DFT results

a-MgAl2O4, one Ar atom, at rest in the deepest energy well of a single cell, centered 2.36 Å from the closest atom of the undisturbed matrix, with a closest contact of 2.55 Å between Ar and Mg
functional: r²SCAN+rVV10
remark: a learned potential made the glass; bonds of the glass change
Bader effective charge of argon: -0.04 e
maximum displacement d_max of any glass atom: 0.31 Å
ΔE_strain of the amorphous host: 0.26 eV

a-GeSe, one Ar atom, at one cell's bottleneck, in a ring of 11 Ge and 5 Se atoms, centred 1.83 Å from the nearest atom of the undisturbed glass, closest contact Ar to Se 3.00 Å, at the transition state
functional: r²SCAN+rVV10
remark: a learned potential made the glass; the top is approximate, as no saddle converged
Bader effective charge of argon: -0.05 e
maximum displacement d_max of any glass atom: 1.41 Å
ΔE_strain of the amorphous host: 1.12 eV